We ran HSE06-D3(BJ)//r2SCAN+rVV10 on the reaction Ru(tmm)(CO)3 → Ru(tmm)(CO)2* + CO (Ru(tmm)(CO)3 = tricarbonyl(trimethylenemethane)ruthenium) at a full inhibitor layer of pivalic acid (bound by tBuCOOH + NH2* → C5H9O2* + NH3; 3.4 per nm²), less one molecule per cell, on amorphous Si$_{3}$N$_{4}$ surface with 4.3 NH$_{2}$ nm⁻² and 4.3 NH nm⁻² (slab cell with a surface area of 1.16 nm²) (remark: not checked against measurements; its edge-sharing tetrahedra may be unusually reactive; one patch of a glass that a learned potential made; the slab has a lower form) and found that its reaction energy before product desorption, relative to the separated reactants is 1.10 eV and its overall energy change of reaction from isolated reactants to isolated products is 1.12 eV. When the reaction SiCl3CH3* → SiCl2CH3* + Cl* on Si-terminated ZrSi2(021) (axes c < a < b) is calculated with optB88-vdW//rev-vdW-DF2 (remark: not checked against measurements), the energy change of the surface reaction, each species adsorbed on its own is -1.46 eV.